First-principles data

crystal; space group; case; theory; remark; result
gas-phase encounter complex of HfCl4 and HOSiH2OSiH2OH leading to Hf(OSiH2OSiH2OH)Cl3 and HCl; -; "singlet; path: direct proton transfer from the second OH; second reactant: a molecular model of a pair of neighbouring silanols; surface modeled: silica"; ωB97X-D3(BJ); -; "relative entropy at 298 K and 1 bar (vs. separated reactants) -203.8 J/(mol K); Hf–O distance for the extra bond between the two reactants 2.32 Å; MBO of the extra Hf–O bond between the two reactants 0.34; net Hirshfeld charge on the first reactant moiety -0.31 e"
gas-phase dissociation Rh(MeCp)(C2H4)2 → Rh(C2H4)2 + MeCp; -; -; r2SCAN-D4//ωB97X-D3(BJ); not checked against measurements; dissociation energy at 0 K 3.40 eV
bare TiSi2(001) in the C54 phase; -; reaction butanal → C4H7O* + H* (by C-H scission), 1.57 nm² supercell, gas pressure 10 Pa; transition-state theory on r2SCAN+rVV10; "this method missed its lab check on sticking probabilities; other bonds change too; the adsorbed molecule has a nearly broken bond; the slab has a lower form"; "activation energy for reaction out of the adsorbed state from the Arrhenius equation at 250 °C 0.67 eV; log10 of the prefactor of the reaction from the adsorbed state in s⁻¹ at 250 °C 12.4; log10 of the rate constant from the adsorbed state in s⁻¹ at 250 °C 5.9"
amorphous HfO2 film with TiN(001) top and bottom electrodes and 5.2 × 10¹⁴ cm⁻² of extra oxygen; -; "Ti atom (bonded to 2 O at 1.85 to 2.20 Å and 4 N at 2.07 to 2.15 Å; bonded to the added O; in the electrode's outer plane) at O on N's site (in the electrode's outer plane) in a stack"; PBEsol ΔSCF on r2SCAN geometries; "atoms' shifts narrowly missed their lab check; one small model of the interface; the stack has a lower, rebuilt form"; "Ti 2p3/2 BE (vs. EF, calibrated to one measured line) 456.06 eV; Ti 2p core-level shift relative to the mean binding energy inside the defect-free electrode 0.55 eV; Ti 2p binding energy shift due to initial-state effects, relative to the line averaged over the electrode interior before the defect is introduced 0.45 eV; contribution of final-state effects to the titanium 2p XPS shift from the mean peak position inside the electrode of the defect-free system 0.10 eV"
wurtzite AlN with Y on 33.3% of the cation sites; -; (0001) film at 0% biaxial strain, one quasi-random Al32Y16N48 cell; r2SCAN+rVV10; not checked against measurements; "static k value perpendicular to the c-axis at fixed strain 10.38; εzz (static, z ∥ c) at constant strain 13.79"
amorphous In-Ga-Zn oxide (In:Ga:Zn = 10:1:1); -; O atom (bonded to 2 In and 1 Ga at 1.81 to 2.20 Å), defect-free, quenched sample 4; HSE06 on r2SCAN geometries; "such values missed their lab check; a learned potential made the glass"; ¹⁷O quadrupole coupling C_Q (eQV_zz/h) 4.83 MHz
electron-impact fragmentation of Nb(OH)3 gas into the positive ion Nb(OH)2⁺ and the negative ion OH⁻; -; -; PBE0-D3(BJ)//ωB97X-D3(BJ); "not checked against measurements; a ground state's spin is unsure"; reaction threshold energy from thermochemistry at 0 K 9.74 eV
Al interstitial in a-HfO2; -; q = +3, mean over supercells; RPA on r2SCAN's orbitals; "not checked against measurements; a learned potential made the glass; may be too low, as a lower state was found; a lower path may be missing; from 1 of 4 cells"; correction to the r2SCAN migration barrier, 10 Å from the minimum-energy site 0.05 eV
InGaZnO4; P2/m; interstitial H next to interstitial O, Ga and Zn ordered in rows, charge 0, spin 1/2, about C1 symmetry, nucleus: In with 6 O at 2.16 to 2.24 Å, 5.07 Å from the atom with the most spin; PBEsol on HSE06 geometries; this charge is never the stable one; "CQ(¹¹⁵In) 192 MHz; local spin population from Voronoi analysis 0.000 electrons"
clean monoclinic HfO2(-111) surface; -; "etch step *HfCl + HCl(g) → *HfCl-Cl + H (on 1 O) (HCl splitting its H-Cl bond; once the site has reacted with 1 HCl), cell area 1.31 nm²"; r2SCAN+rVV10; not checked against measurements; reactant adsorption energy before reaction (negative means binding) -0.80 eV
gaseous Hf(MeCp)2Me(OMe); -; name: methoxo(methyl)bis(methylcyclopentadienyl)hafnium; B2GP-PLYP-D3(BJ)//ωB97X-D3(BJ); "not checked against measurements; more diffuse functions might bind the anion more; the ion is at best metastable"; "adiabatic electron affinity (EA_a) -0.39 eV; anion vertical detachment energy 0.05 eV"
MoOF4 adsorbed on B-precovered Mo(110) with 23.2 B atoms per nm²; -; A = 1.12 nm²; rev-vdW-DF2; this method missed its lab check on clean surfaces; adsorption energy ΔE_ads (exothermic negative) -0.43 eV
the reaction Ir(MeCp)* → Ir* + (MeCp)* on Ir(211); -; -; optB88-vdW//rev-vdW-DF2; this method puts whole depositions too far uphill; reaction energy for separately adsorbed reactants and products 0.03 eV
gas-phase ion-pair formation e⁻ + AlMe2(NMe2) → AlMe(NMe2)⁺ + CH3⁻ + e⁻; -; -; r2SCAN-D4//ωB97X-D3(BJ); not checked against measurements; reaction threshold energy from thermochemistry at 0 K 9.80 eV
amorphous In-Ga-Zn oxide (In:Ga:Zn = 5:1:6); -; "H atom (neighbours Ga at 1.59 Å (which has 4 O); nearest O at 2.44 and 2.46 Å) at interstitial H (charge -1; as H on metal; nearest metals Ga at 1.6 Å, Ga at 2.4 Å, Zn at 2.4 Å, Zn at 2.9 Å and In at 3.2 Å)"; LAK on r2SCAN geometries; "such values missed their lab check, which had only other elements; a learned potential made the glass; usually not the lowest form at this charge"; "²H quadrupole coupling constant C_Q 0.067 MHz; asymmetry parameter η of the electric field gradient tensor 0.06"
α-cristobalite SiO2(101) with 4.9 single silanols per nm²; -; "reaction O-AlMe2* + NH3 → O-AlMe(NH2)* + CH4 (co-reactant's ligand exchange; following O-H* + AlMe3 → O-AlMe2* + CH4; the grafted Al is bonded to one O and one OH of the surface), 1.63 nm² cell"; r2SCAN+rVV10; -; lower bound on ν_imag at the transition state 744 1/cm
H2Se adsorbed on bare α-Al2O3(0001); -; coverage 0.73 per nm², intact; rev-vdW-DF2//r2SCAN+rVV10; "not checked against measurements; at best metastable, as a reacted form is lower in r2SCAN+rVV10"; adsorbate binding energy Eb (more negative = stronger binding) -0.89 eV
T-phase (P42/nmc) Hf0.5Zr0.5O2 (100) film with 8 layers of metal ions and vacuum on both sides; -; indexed using lattice parameters 3.6, 3.6 and 5.2 Å, Hf planes alternating with Zr planes, 1 O-to-NH exchange(s) per 37 Å² on each of the two surfaces; LDA on r2SCAN+rVV10 geometries; not checked against measurements; total energy of the corresponding bulk phase relative to the bulk m-phase (P21/c) 84.5 meV per cation
a-Ga-Zn-O (cation ratio Ga:Zn = 2:1); -; "Ga atom (with a share of the trapped electrons; neighbours O at 1.84, 1.88 and 2.00 Å; nearest metal Zn at 2.49 Å; 2.49 Å from the defect) at interstitial H (charge -1; as a hydroxyl; nearest metals Ga at 2.5 Å, Ga at 2.5 Å, Zn at 2.6 Å, Zn at 2.7 Å and Ga at 3.1 Å)"; LAK on r2SCAN geometries; "such values missed their lab check; a learned potential made the glass; metals trap two of the electrons, and in HSE06 such forms are almost never as stable as charge +1; includes a lasting rearrangement of the glass"; "NQCC C_Q for Ga-71 23.8 MHz; asymmetry parameter η of the electric field gradient tensor 0.39"
bixbyite indium(III) oxide; Ia-3, #206; Na-on-In substitution (Na_In), C2 site of the In sublattice, no net charge; PBEsol; -; "Na-O bond length (2 nearest O atoms) 2.23 Å; Na–O bond-stretching stiffness for each of the 2 O atoms closest to Na 2.6 eV/Å²; Na–O distance (3rd to 4th nearest O atoms) 2.25 Å; radial force constant per pair for the 3rd to 4th shortest Na–O distances 2.3 eV/Å²; distance from Na to each of its 5th through 6th closest O neighbors 2.30 Å; bond-stretching force constant k between Na and its 5th through 6th closest O atoms 1.5 eV/Å²"
undercoordinated N atom with a dangling bond and back bonds to two Ga and one Al near the interface between Al2O3 and (0001) Al0.25Ga0.75N; -; 1.1 Å into the Al0.25Ga0.75N from interface 2, the N face, (000-1), of Al0.25Ga0.75N against Al2O3, total charge 0, reaction: N• + H2 → N-H + H; r²SCAN; "one path at one site in one model; a doubtful saddle; no saddle lies above both ends; not checked against measurements"; energy of the transition state with respect to the neutral dangling bond plus free H2 0.79 eV
surface-fluorinated wurtzite ZnO(10-10), θ(F) = 11.9 nm⁻²; -; ligand transfer F* + TiCl4 → Cl* + TiFCl3, which hands Cl to a top Zn atom (originally bonded to 4 F and 1 O), cell area 1.34 nm²; r2SCAN+rVV10; "not checked against measurements; includes a rearrangement after desorption; the surface is metastable, as it has a lower form"; desorption energy (E_des) of the gas-phase product -0.02 eV
the gas-phase reaction CoCp2 → CoCp + Cp; -; -; a collision-limit estimate on CCSD(T)//PBE0-D3(BJ); "not checked against measurements; a ground state's spin is unsure; a large T1 diagnostic; the program warned about an electronic state"; "log₁₀ of the upper-bound high-pressure-limit rate coefficient in s⁻¹ at 200 °C -27.2; log₁₀ of the upper-bound high-pressure-limit rate coefficient in s⁻¹ at 300 °C -18.9; log₁₀ of the upper-bound high-pressure-limit rate coefficient in s⁻¹ at 400 °C -13.1"
the gas-phase reaction MoCl4(OiPr) → MoCl3(OiPr) + Cl; -; -; a collision-limit estimate on CCSD(T)//PBE0-D3(BJ); not checked against measurements; "log₁₀ of the upper-bound high-pressure-limit rate coefficient in s⁻¹ at 200 °C -8.5; log₁₀ of the upper-bound high-pressure-limit rate coefficient in s⁻¹ at 300 °C -4.1; log₁₀ of the upper-bound high-pressure-limit rate coefficient in s⁻¹ at 400 °C -1.0"
first transition structure for hydrolytic scission of the Si-O bond of Si(OH)3-OSi(OH)3, a molecular model of SiO2, in water; -; "no further explicit waters, etchant at 1 mol/L, associative path; at this point: Si-O forms"; ωB97M-V/SMD//B3LYP-D4; -; "Si–O(leaving group) Wiberg bond index 0.60; IAO atomic charge at the Si centre 1.90 e; IAO charge q(O) of the leaving atom -1.03 e; Wiberg index of the developing Si···O bond 0.40"
hydrogen-passivated (2×1) reconstruction of the silicon (001) surface, outside the reaction site; -; reaction I* + H* → HI(g) (recombinative desorption) at the two atoms of one dimer (Ge-I and Ge-H), surface supercell of 2.36 nm²; HSE06-D3(BJ)//r2SCAN+rVV10; not checked against measurements; energy of reaction to the separated products 2.62 eV
H interstitial in amorphous In-Ga-O (In:Ga = 1:2); -; -; HSE06 + transition-state theory with r2SCAN prefactors; "a learned potential made the glass; the activation energy is too high, to judge by measurements"; sample-to-sample spread (σ) of the diffusion activation energy Ea, q = +1, over 100–400 °C 0.18 eV
Rh(C2H5)(CO)2(a) → Rh(C2H4)(CO)2(a) + H(a) on the Rh(111) facet; -; -; rev-vdW-DF2; "this method missed its lab check; further bonds break past the saddle"; barrier height from the adsorbed reactant to the transition state 0.40 eV
hydroxylated monoclinic ZrO2(-111), with 4.5 bridging OH per nm²; -; "reaction O-H* + Ru(EtCp)2 → O-Ru(EtCp)* + EtCpH (Ru(EtCp)2 = bis(ethylcyclopentadienyl)ruthenium) at a full inhibitor layer of acetic acid (bound by AcOH + OH* → C2H3O2* + H2O; 4.5 per nm²), less one molecule per cell,, 1.33 nm² cell"; HSE06-D3(BJ)//r2SCAN+rVV10; not checked against measurements; "TS energy relative to separated reactants 2.03 eV; barrier height measured from the adsorbed state 3.28 eV; ΔETS, inhibited minus uninhibited surface, each at its best site 1.25 eV; ΔE, separated reactants → adsorbed products 1.19 eV; energy of the separated products relative to the separated reactants 1.49 eV"
Ru(CH3NC(CH3)NCH2) adsorbed on Ru/Si-terminated CsCl-type RuSi(110); -; -; optB88-vdW//rev-vdW-DF2; the same calculation in rev-vdW-DF2 missed its lab check; formation energy (reference phases: Ru(s), CH4(g), NH3(g), H2(g)) 4.84 eV
the gas-phase ion-pair formation e⁻ + AlH(NHtBu) → AlH⁻ + NHtBu⁺ (rearranged) + e⁻; -; -; ωB97M-V//ωB97X-D3(BJ); not checked against measurements; reaction threshold energy from thermochemistry at 0 K 7.50 eV
isolated system of one neutral potassium atom and one neutral rhodium atom; -; lowest state found, head-on (180° c.m. scattering), c.m. energies; scalar-relativistic LDA; not checked against measurements; "turning-point distance for a collision energy of 1000 eV 0.573 Å; turning-point distance for a collision energy of 3000 eV 0.3922 Å"